diffusion of the pair of substitutional S and a vacancy on Al sites along the coincidence interface of Al3Sc(111) with Ti-terminated TiN(111), matched at 1:4 surface cells, rotated by 0°, TiN strained by -3.4% and -3.4% / RPBE (remark: the same calculation in r2SCAN missed its lab check; an idealized interface) / segregation energy from the same defect in bulk Al3Sc (negative if bound) -0.34 eV